Ca₂MnPt₃ in R3̄m; r2SCAN meta-GGA (remark: metallic, and in good metals electrons carry most of the heat); bulk over shear modulus 2.16; longitudinal sound speed 4.22 km/s; transverse sound speed 2.26 km/s; mean sound speed 2.53 km/s; Debye temperature 283 K; minimum lattice thermal conductivity 0.69 W/(m K)
Hf₂Pt₃Ag in P4mm; r2SCAN meta-GGA; states at the Fermi level per eV per atom of its element (Hf 5d) 0.38; states at the Fermi level per eV per atom of its element (Pt 5d) 0.11; states at the Fermi level per eV per atom of its element (Ag 4d) 0.014
Nd₃SbO₇ in Cmcm; r2SCAN meta-GGA (remark: 4f levels left out); energy above hull 0.0 meV/atom; density 6.88 g/cm³; formation energy with spin-orbit coupling -3.095 eV/atom
Li₄MnFe₃O₈ in C2/m; r2SCAN+U; electron effective mass 3.20 m_e
Mn₅FeO₁₂ in C2/m; r2SCAN+U+rVV10; density 4.64 g/cm³
ZrPtZn₁₁ in C2/m; r2SCAN meta-GGA; elastic constant (C44) 81.0 GPa; elastic constant (C55) 64.4 GPa; elastic constant (C66) 55.3 GPa; elastic constant (C15) 0.7 GPa; elastic constant (C25) 2.3 GPa; elastic constant (C35) 4.6 GPa
Au6In2Sb in P-3m1; r2SCAN meta-GGA; colour CIELAB (L*) 88; colour CIELAB (a*) 0.00; colour CIELAB (b*) -2; colour CIELAB (C*) 2
Co₄Cu in I4/m; r2SCAN meta-GGA; reflectance (450 nm) 62 %; reflectance (550 nm) 60 %; reflectance (633 nm) 62 %; reflectance (650 nm) 63 %
La₆SnS₅ in C2/m; r2SCAN+rVV10; electrons per atom (filled shells, La 5d) 2.0; electrons per atom (filled shells, La 4f) 0.2; band centre from the Fermi level (filled shells, La 4f) -2.27 eV; electrons per atom (filled shells, Sn 5s) 1.3; band centre from the Fermi level (filled shells, Sn 5s) -7.08 eV; electrons per atom (filled shells, Sn 5p) 2.9
D022-TiGa₃; r2SCAN meta-GGA; shear modulus 84.1 GPa; Young's modulus 202 GPa; Poisson ratio 0.20; density 6.91 g/cm³; hydrostatic bulk modulus 113 GPa; universal anisotropy index 0.26
Ru₃Pt₂ in C2/m, Mössbauer hyperfine parameters of 99Ru; r2SCAN meta-GGA; mean isomer shift against Ru metal -0.18 mm/s
arsenopyrite-type RuAsS; r2SCAN meta-GGA; electron effective mass 1.50 m_e
ZrCuSn2 in P4/nmm; r2SCAN meta-GGA (remark: metallic, and in good metals electrons carry most of the heat); electronic thermal conductivity by Wiedemann Franz at 300 K 25 W/(m K); bulk over shear modulus 2.16; longitudinal sound speed 4.49 km/s; transverse sound speed 2.40 km/s; mean sound speed 2.68 km/s; Debye temperature 294 K; minimum lattice thermal conductivity 0.70 W/(m K)
CaYPd₄Ge₂ in P6̄m2; r2SCAN meta-GGA; unscreened plasma energy of free electrons 5.60 eV; least unscreened plasma energy over polarisations 4.12 eV; lowest plasmon 13.28 eV; plasmonic quality −ε1/ε2 at 633 nm 0.50; sunlight absorbed by an opaque piece 39 %; daylight through a 10 nm film 56 %
Ba₆AuN₃ in P2₁/m; r2SCAN+rVV10; mean Bader basin volume (Ba) 35.1 Å³; mean Bader basin volume (Au) 42.3 Å³; mean Bader basin volume (N) 20.5 Å³
HfZrS in P3m1; r2SCAN meta-GGA (remark: metallic, and in good metals electrons carry most of the heat); bulk over shear modulus 2.20; longitudinal sound speed 5.04 km/s; transverse sound speed 2.68 km/s; mean sound speed 2.99 km/s; Debye temperature 329 K; minimum lattice thermal conductivity 0.79 W/(m K)